Simulation summary

Compound & Space group & System & Theory & Remark & Result \\
\hline
clean Ge(100)-p(2×2) with buckled dimers & - & C atom (bonded to H and 2 C, and to Ge of the surface) of intact adsorbed Pt(MeCp)Me3, 0.78 nm⁻² coverage & r2SCAN ΔSCF on r2SCAN+rVV10 geometries & its lab check passed, but had no case like this; partly dissociated, with a bond stretched by over 18%; at best metastable, as a reacted form is lower & core-level C 1s binding energy (from the vacuum level of the adsorbate-free surface, calibrated to one measured line) 289.22 eV \\
regular Ge-Ge bond with an added H atom near the GeO2/Ge(001) interface & - & at a depth of 1.1 Å in the Ge from interface 1 & hybrid DFT (HSE06) & one site in one model; shallow levels aren't counted; the passivant doesn't stay bonded at the defect; the defect moves or rebonds away from this site; includes a wider rearrangement of the stack & stable charge with the Fermi level at the VBM of Ge 1 e; stable charge with the Fermi level at the CBM of Ge -1 e \\
Pt substituted for one Si atom 5.4 Å below the Si-terminated C49-TiSi2(021) surface & - & lattice parameters a < c < b & r2SCAN+rVV10 on rescaled rev-vdW-DF2 geometries & the same calculation in rev-vdW-DF2 missed its lab check on pure metals; the real surface would probably be partly covered by its own adatoms & substitution energy (Pt taken from solid Pt, Si returned to solid Si) 0.34 eV \\
tetragonal InAlP2 & P-4m2 & carbon substitutional on indium & DD-RSH-CAM & a charge may not be stable; this method missed its lab check on levels & emission width at 300 K (hole capture at charge 0) 0.52 eV \\
nitrided SiO2 on the 4H-SiC{0001} faces & - & Si atom (bonded to 3 O at 1.61 to 1.63 Å and 1 Si at 2.36 Å; 1.2 Å from the defect's centre; 4.2 Å into the amorphous SiO2 from the interface at the C face (000-1) of 4H-SiC) at an O vacancy (charge 0; 3.4 Å into the amorphous SiO2 from the interface at the C face (000-1) of 4H-SiC) in a stack & hybrid DFT (HSE06) & one small model of the interface & intrinsic-atomic-orbital (IAO) charge of Si (ground state) 1.38 e \\
the reaction AlClI* → AlI* + Cl* on Al/Cu-terminated η2-CuAl(001) (axes b < c < a) & - & - & rev-vdW-DF2 & - & Al-Cl distance in the transition state (breaking bond) 3.01 Å; magnitude of the transition state's imaginary frequency (rigid slab) 61 cm-1; net Bader charge on the adsorbate in the transition state -0.99 e; zero-point correction to the forward barrier -0.02 eV \\
adsorbed HCOOH → adsorbed CHOH + adsorbed O on Rh(111) bearing 2.5 Me-amd ligands per nm² & - & 1.57 nm² cell, Me-amd: N,N'-dimethylacetamidinate & rev-vdW-DF2 & not checked against measurements & reaction energy (each species adsorbed separately) 0.19 eV \\
Zn at the Ru(0001)/bilayer graphene coincidence interface & - & 0.82 nm² per solute atom, 13:16 coincidence of surface unit cells, 13.9° in-plane rotation, strain in graphene of -1% and -1% & rev-vdW-DF2 & not checked against measurements; an idealized interface, with no sites tried inside the graphene & segregation energy from a substitutional site in bulk Ru (negative if bound) (most stable site) -1.23 eV \\
the reaction NH3* → NH2* + H* on Ru(0001) precovered with 11.8 F per nm² & - & 1.02 nm² cell & optB88-vdW//rev-vdW-DF2 & not checked against measurements & reaction energy (each species adsorbed separately) 1.81 eV \\
wurtzite zinc oxide & P63mc & oxygen vacancy complexed with a lithium substitutional on zinc, charge 0, spin 1/2, about Cs symmetry, nucleus: O with 4 Zn at 1.94 to 1.99 Å, 1.94 Å from the atom with the most spin, mean of 2 alike, the higher in isotropic coupling's size of 2 such & hybrid DFT (HSE06) & this charge is never the stable one & isotropic ¹⁷O hyperfine coupling a -26.2 MHz; axial ¹⁷O hyperfine coupling b (A∥ = a + 2b) -5.14 MHz; quadrupole coupling eQVzz/h of ¹⁷O -0.72 MHz; field-gradient asymmetry η 0.16; net spin on the atom (in its Voronoi cell) 0.034 electrons; net s spin on the atom (in its PAW sphere) 0.003 electrons \\
cubic yttrium oxide & Ia-3 & nickel substitutional on yttrium, Y sublattice position coordinated by 6 O atoms, mean separation 2.28 Å, total spin magnetization 1 μB (charge state -2), 0 μB (charge state -3), metastable state of the -2 defect & hybrid DFT (HSE06) & it has rearranged away from the named sites; such values missed their lab check & relaxation energy (charge -2, from the geometry of charge -3) 1.15 eV; Huang Rhys factor (charge -2, from the geometry of charge -3) 46; effective phonon energy (charge -2, along the -2/-3 configuration coordinate) 20 meV; relaxation energy (charge -3, from the geometry of charge -2) 1.31 eV; Huang Rhys factor (charge -3, from the geometry of charge -2) 41; effective phonon energy (charge -3, along the -2/-3 configuration coordinate) 27 meV \\
amorphous SiO2 slab terminated with OH at an areal density of 4.1 nm⁻² & - & etch step (*O)SiF3 + CHF3(g) → *OCHF2 + SiF4(g) (CHF3 breaking the last Si-O back bond; once the site has reacted with 2 HF), initial d(Si-F) = 1.56, 1.57, 1.57 Å and d(Si-O) = 1.60 Å at the reacting Si, 1.60 Å bond broken, cell area 1.45 nm² & r2SCAN+rVV10 & this method missed its lab check on barriers; one patch of a glass that a learned potential made; one site of one small amorphous model; the saddle may be that of another motion; the surface is metastable, as it has a lower form & activation barrier (from the adsorbed state) 2.05 eV; transition-state energy (relative to the separated reactants) 1.68 eV; reverse barrier (from the adsorbed products) 1.86 eV; overall barrier (largest rise from any state to a later one, desorption included) 2.05 eV \\
tetragonal GaAlSb2 & P-4m2 & hydrogen substitutional on antimony, atomically ordered alloy & hybrid DFT (HSE06) & - & distance from the H atom to its nearest neighbour, Al (charge +2) 1.91 Å; displacement of the H atom from the lattice site (charge +2) 1.11 Å; distance from the H atom to its nearest neighbour, Al (charge 0) 1.70 Å; displacement of the H atom from the lattice site (charge 0) 1.31 Å; distance from the H atom to its nearest neighbour, Al (charge -2) 1.67 Å; displacement of the H atom from the lattice site (charge -2) 1.23 Å \\
zinc-blende gallium arsenide & F-43m & gallium vacancy complexed with a silicon substitutional on arsenic, charge -1, spin 1/2, about Cs symmetry, nucleus: Ga with 4 As at 2.45 to 2.47 Å, 2.46 Å from the atom with the most spin & r2SCAN on HSE06 geometries & this charge is never the stable one; the isotropic part lacks core polarization; in a test radical the isotropic part was over 25% off the all-electron value & isotropic ⁶⁹Ga hyperfine coupling a -34.3 MHz; axial ⁶⁹Ga hyperfine coupling b (A∥ = a + 2b) 2.45 MHz \\
perovskite cell of 8 SrHfO3 units with 4 of its hafnium atoms replaced by tin & - & one special quasirandom structure, stress-free geometry, space group P-1, pseudocubic a ≤ b ≤ c, mechanically clamped single domain at 0 K & DFT (PBEsol) & the same calculation in r2SCAN+rVV10 missed its lab check & mean static permittivity 21.9; static permittivity along a 22.6; static permittivity along b 21.7; static permittivity along c 21.3 \\
HZO & P21 & interstitial platinum atom, atomically ordered alloy & DFT (r2SCAN) & the spin is unsure; a lower state may be missing; the guest may have taken a host atom's site & unpaired electrons (charge -2) 0.0; unpaired electrons (charge -3) 1; local moment on the Pt atom (charge -3, in its PAW sphere) 0.12 μB \\
amorphous In-Ga oxide (In:Ga = 1:2) & - & O atom (bonded to 4 Ga; 2.71 Å from the defect) at an O vacancy (charge 0; the missing O was bonded to 1 In and 2 Ga; nearest metals Ga at 1.6 Å, In at 1.7 Å, Ga at 1.9 Å, Ga at 3.0 Å and Ga at 3.4 Å) & HSE06 on r2SCAN geometries & such values missed their lab check; a learned potential made the glass; the sign means little, as η is near 1 & quadrupole coupling C_Q of ¹⁷O -2.59 MHz \\
the reaction Al(N(CH3)2)3* → Al(N(CH3)2)2* + N(CH3)2* on Al/Sc-terminated Al3Sc(111) precovered with 6.9 Cl per nm² & - & 2.03 nm² cell & rev-vdW-DF2 & - & Al-N distance in the transition state (breaking bond) 2.69 Å; magnitude of the transition state's imaginary frequency (rigid slab) 167 cm-1; net Bader charge on the adsorbate in the transition state -0.87 e; zero-point correction to the forward barrier -0.02 eV \\
detachment of the C(CHCH3)CHCHCHCH ring from Co(cyclo[C(CHCH3)CHCHCHCH])* on Co(0001), with both the ring and Co remaining adsorbed & - & - & harmonic transition-state theory on RPBE//rev-vdW-DF2 & an adsorbate's ring lies on the surface, and has nearly left its metal & log10 of the forward rate constant in s⁻¹ (200 °C) 8.7; log10 of the forward rate constant in s⁻¹ (300 °C) 9.3; log10 of the forward rate constant in s⁻¹ (400 °C) 9.8 \\
monoclinic HfO2(-111) after fluorination to a coverage of 18.3 F/nm² & - & one impact of a neutral 25 eV Kr atom, perpendicular incidence, target point 0.1 Å from the highest Hf, line 0.54 Å from F lying 1.8 Å above the top and 0.10 Å from Hf lying at the top, substrate at 0 K & RPBE on r2SCAN geometries & not checked against measurements; one trajectory, not a mean & lasting energy change (of the relaxed slab and whatever left it, at rest, over the untouched slab and the free projectile) 1.26 eV \\
polar orthorhombic (Pca21) HfO2 with La on 6.25% of the cation sites and W on 3.12% of the cation sites & - & cell and ions relaxed to zero stress, single Hf29La2WO64 SQS cell & r2SCAN+rVV10 & - & density 10.214 g/cm³; effective polar phonon frequency 292 cm-1 \\
gaseous NbF4(NEtMe) & - & name: (ethylmethylamido)tetrafluoroniobium & r2SCAN-D4//ωB97X-D3(BJ) & not checked against measurements & vertical ionization energy 9.60 eV; vertical electron affinity 0.55 eV; adiabatic electron affinity 1.32 eV; anion vertical detachment energy 1.77 eV \\
Sc_Ni in δ-Ni2Si(100) (Ni-terminated, 4.4 Å below the surface) & - & indices refer to a cell with b < a < c & rev-vdW-DF2 & - & height of Sc above the clean surface's top atoms -4.17 Å; displacement of Sc from the lattice site 0.23 Å; distance from Sc to the nearest Ni 2.58 Å; distance from Sc to the nearest Si 2.62 Å; Bader charge of Sc 1.36 e; largest displacement of a host atom 0.44 Å \\
β-PbF2(111) & - & reaction Pb* + 2 F* + 2 HBr(g) → Pb vacancy + PbBr2(g) + 2 HF(g) at a top Pb atom (originally bonded to 7 F), 1.35 nm² cell & rev-vdW-DF2//r2SCAN+rVV10 & r2SCAN+rVV10 missed its lab check on which materials etch; may include a rearrangement of the surface; the vacancy's form may be peculiar to r2SCAN+rVV10 & overall reaction energy per atom removed 2.17 eV \\